Calculated properties

r2SCAN+rVV10 gives Rb₂I₆BrCl (space group P1̄) an enthalpy of formation of -0.78 eV/atom.

r2SCAN+rVV10 gives BaSnBrCl₃ (space group P2₁/m) an enthalpy of formation of -1.99 eV/atom.

HSE06+D3 predicts that HfSe₃ (space group P2₁/m) has an enthalpy of formation of -1.21 eV/atom.

r2SCAN gives Li₁₁N₂S₂ (space group R3̄m) an enthalpy of formation of -0.75 eV/atom.

r2SCAN gives YScIr (space group Pnma) an enthalpy of formation of -0.85 eV/atom.

r2SCAN+rVV10 gives LiMnSb (space group P4/nmm) an enthalpy of formation of -0.47 eV/atom.

r2SCAN+rVV10 predicts that AcTe (space group Fm3̄m) has an enthalpy of formation of -1.77 eV/atom.

r2SCAN+rVV10 predicts that VO₂(ClO₂) (space group P1) (non-spin-polarized) has an enthalpy of formation of -1.34 eV/atom.

PBEsol predicts that IrGaGe (space group F4̄3m) has an enthalpy of formation of -0.29 eV/atom.

r2SCAN gives CuPd₃O₃ (space group Pm3̄m) an enthalpy of formation of -0.24 eV/atom.

r2SCAN gives CsRh₂As₂ (space group I4/mmm) an enthalpy of formation of -0.73 eV/atom.

r2SCAN+rVV10 predicts that Tl₂HgSnTe₄ (space group I4̄2m) has an enthalpy of formation of -0.29 eV/atom.

r2SCAN predicts that BaThO3 (space group P4/mbm) has an enthalpy of formation of -3.59 eV/atom.

HSE06 gives AcAlO₃ (space group Pm3̄m) an enthalpy of formation of -3.41 eV/atom.

r2SCAN predicts that Au₃TlSi (space group Amm2) has an enthalpy of formation of -0.08 eV/atom.

r2SCAN+rVV10 predicts that Cs₂NaBiCl₆ (space group P3̄m1) has an enthalpy of formation of -1.91 eV/atom.

r2SCAN+rVV10 gives CsBaBi (space group Pnma) an enthalpy of formation of -0.93 eV/atom.

r2SCAN+rVV10 gives NaSH (space group R3m) an enthalpy of formation of -0.83 eV/atom. When NaSH (II, R-3m) is measured, the formation enthalpy is -0.817 eV/atom.

r2SCAN gives Sr₂BeO₃ (space group C2/m) an enthalpy of formation of -2.95 eV/atom.

r2SCAN predicts that Sr2AlVO6 (space group Fm-3m) has an enthalpy of formation of -3.12 eV/atom.

r2SCAN predicts that Sr₃Ca₃P₂Cl₆ (space group I2₁3) has an enthalpy of formation of -2.33 eV/atom.

r2SCAN+rVV10 gives BaCrTe2 (space group Pmmn) an enthalpy of formation of -1.18 eV/atom.

r2SCAN predicts that RbAgBi2O4 (space group P-3m1) has an enthalpy of formation of -1.03 eV/atom.

optB86b-vdW gives Bi₂Sn₂Te₅ (space group P3̄m1) an enthalpy of formation of -0.26 eV/atom.